Compound	Space group	Case	Functional	Result
Ba2GeN	P21/c	-	r²SCAN+rVV10	magnetization M 0.00 μB per atom
TiPdSi	Pnma	(210) surface	the study of adsorption in BEEF-vdW (on RPBE's structures)	BEEF-vdW ensemble uncertainty in the H adsorption energy 0.08 eV; BEEF-vdW ensemble uncertainty in the S adsorption energy 0.14 eV; σ_BEEF-vdW(ΔE_ads(H) − ΔE_ads(S)) 0.17 eV